Computed values

rev-vdW-DF2 gives *RuO<sub>3</sub> → *RuO<sub>2</sub> + *O on CO*-precovered Ru(0001), 7.9 CO* nm⁻² (1.02 nm² of surface per periodic cell) (remark: this method puts whole depositions too far uphill) a ΔE<sub>rxn</sub> (species adsorbed separately) of -0.95 eV.